Sc4BiAsSe2 (P2/m) was studied in r²SCAN, where its interband ε2 (3 eV) equals 10 and its interband ε2 (5 eV) equals 8.1.

tetragonal La2RuIrB2N2 (#115) was studied in r²SCAN, where its interband ε2 (0.5 eV) equals 32, its interband ε2 (0.75 eV) equals 24, its interband ε2 (1 eV) equals 18, its interband ε2 (1.25 eV) equals 13, its interband ε2 (1.5 eV) equals 13 and its interband ε2 (2 eV) equals 10.

TaIrZn (Cmcm) was studied in r²SCAN, where its interband ε2 (0.5 eV) equals 25, its interband ε2 (0.75 eV) equals 23, its interband ε2 (1 eV) equals 28, its interband ε2 (1.25 eV) equals 22, its interband ε2 (1.5 eV) equals 20 and its interband ε2 (2 eV) equals 19.

La2IrGa7 (P-4m2) was studied in r²SCAN, where its interband ε2 (0.5 eV) equals 59, its interband ε2 (0.75 eV) equals 48, its interband ε2 (1 eV) equals 44, its interband ε2 (1.25 eV) equals 33, its interband ε2 (1.5 eV) equals 34 and its interband ε2 (2 eV) equals 34.

monoclinic Sr2BiSnO6 (#14) was studied in r²SCAN, where its interband ε2 (0.5 eV) equals 0.01, its interband ε2 (0.75 eV) equals 0.01, its interband ε2 (1 eV) equals 0.01, its interband ε2 (1.25 eV) equals 0.00, its interband ε2 (1.5 eV) equals 0.00 and its interband ε2 (2 eV) equals 0.40.

orthorhombic Mg8Pd2Sn (#44) was studied in r²SCAN, where its interband ε2 (3 eV) equals 8.4 and its interband ε2 (5 eV) equals 3.3.

monoclinic La3PdC (#12) was studied in r²SCAN, where its interband ε2 (3 eV) equals 11 and its interband ε2 (5 eV) equals 6.1.

Within r²SCAN, orthorhombic Zr2RhPt (#38) is found to have an interband ε2 (0.5 eV) of 63, an interband ε2 (0.75 eV) of 45, an interband ε2 (1 eV) of 35, an interband ε2 (1.25 eV) of 29, an interband ε2 (1.5 eV) of 23 and an interband ε2 (2 eV) of 20.

hexagonal Ti6NiP2 (#189) was studied in r²SCAN, where its interband ε2 (3 eV) equals 15 and its interband ε2 (5 eV) equals 7.3.

cubic Sr2FeHfO6 (#225) was studied in r²SCAN+U, where its interband ε2 (3 eV) equals 0.67 and its interband ε2 (5 eV) equals 1.4.

Within r²SCAN+rVV10, BaAuBi3 (Pmn21) is found to have an interband ε2 (3 eV) of 13 and an interband ε2 (5 eV) of 5.8.

cubic TiPdAgAl (#216) was studied in r²SCAN, where its interband ε2 (0.5 eV) equals 23, its interband ε2 (0.75 eV) equals 38, its interband ε2 (1 eV) equals 43, its interband ε2 (1.25 eV) equals 27, its interband ε2 (1.5 eV) equals 18 and its interband ε2 (2 eV) equals 14.

orthorhombic TaIrZn2 (#59) was studied in r²SCAN, where its interband ε2 (0.5 eV) equals 24, its interband ε2 (0.75 eV) equals 24, its interband ε2 (1 eV) equals 22, its interband ε2 (1.25 eV) equals 20, its interband ε2 (1.5 eV) equals 23 and its interband ε2 (2 eV) equals 22.

Within r²SCAN, tetragonal Pr2Pd2Pb (#127) is found to have an interband ε2 (3 eV) of 16 and an interband ε2 (5 eV) of 6.9.

orthorhombic SrCaZnGa (#38) was studied in r²SCAN, where its interband ε2 (0.5 eV) equals 43, its interband ε2 (0.75 eV) equals 37, its interband ε2 (1 eV) equals 28, its interband ε2 (1.25 eV) equals 27, its interband ε2 (1.5 eV) equals 20 and its interband ε2 (2 eV) equals 8.8.

Within r²SCAN, tetragonal Nb4CoP (#124) is found to have an interband ε2 (0.5 eV) of 87, an interband ε2 (0.75 eV) of 54, an interband ε2 (1 eV) of 44, an interband ε2 (1.25 eV) of 37, an interband ε2 (1.5 eV) of 39 and an interband ε2 (2 eV) of 35.

Within r²SCAN, VRh6Pt5 (Cmmm) is found to have an interband ε2 (0.5 eV) of 213, an interband ε2 (0.75 eV) of 110, an interband ε2 (1 eV) of 79, an interband ε2 (1.25 eV) of 70, an interband ε2 (1.5 eV) of 55 and an interband ε2 (2 eV) of 33.

orthorhombic AuZn2 (#63) was studied in r²SCAN, where its interband ε2 (0.5 eV) equals 70, its interband ε2 (0.75 eV) equals 50, its interband ε2 (1 eV) equals 16, its interband ε2 (1.25 eV) equals 11, its interband ε2 (1.5 eV) equals 12 and its interband ε2 (2 eV) equals 18.

Within r²SCAN, ThIn3 (Pm-3m) is found to have an interband ε2 (0.5 eV) of 58, an interband ε2 (0.75 eV) of 48, an interband ε2 (1 eV) of 35, an interband ε2 (1.25 eV) of 29, an interband ε2 (1.5 eV) of 23 and an interband ε2 (2 eV) of 22.

Within r²SCAN+rVV10, rhombohedral CaHf4Se8 (#166) is found to have an interband ε2 (0.5 eV) of 5.8, an interband ε2 (0.75 eV) of 0.87, an interband ε2 (1 eV) of 0.27, an interband ε2 (1.25 eV) of 0.10, an interband ε2 (1.5 eV) of 0.04 and an interband ε2 (2 eV) of 0.71.

Ni5AuZn4 (P4/mmm) was studied in r²SCAN, where its interband ε2 (0.5 eV) equals 52, its interband ε2 (0.75 eV) equals 52, its interband ε2 (1 eV) equals 32, its interband ε2 (1.25 eV) equals 25, its interband ε2 (1.5 eV) equals 20 and its interband ε2 (2 eV) equals 13.

Within r²SCAN, Zr5AgSb3 (P63/mcm) is found to have an interband ε2 (0.5 eV) of 67, an interband ε2 (0.75 eV) of 44, an interband ε2 (1 eV) of 33, an interband ε2 (1.25 eV) of 26, an interband ε2 (1.5 eV) of 23 and an interband ε2 (2 eV) of 20.

Sb2Br9 (P-3m1) was studied in r²SCAN+rVV10, where its interband ε2 (3 eV) equals 0.80 and its interband ε2 (5 eV) equals 2.2.

Within r²SCAN, hexagonal MgRh6Si4 (#187) is found to have an interband ε2 (0.5 eV) of 35, an interband ε2 (0.75 eV) of 28, an interband ε2 (1 eV) of 25, an interband ε2 (1.25 eV) of 25, an interband ε2 (1.5 eV) of 24 and an interband ε2 (2 eV) of 19.